Calculated properties

- tungsten disulfide, nanosheet, +1% in-plane biaxial strain: DFT (r2SCAN) lowest zone-centre optic mode frequency (negative when imaginary) 290.4 1/cm
- indium arsenide, +3% biaxial strain in (110), no Poisson relaxation: GFN1-xTB (tight binding) lowest zone-centre optic mode frequency (negative when imaginary) 202.5 1/cm
- Ta2CN (space group No. 187), uniaxially strained by +1.2% along [0001]: SevenNet-0 (machine-learned potential) lowest zone-centre optic mode frequency (negative when imaginary) 85.53 1/cm
- intermetallic TiNbCo3Al3 (space group No. 115): PET-OMat-S (machine-learned potential) lowest zone-centre optic mode frequency (negative when imaginary) 104.0 1/cm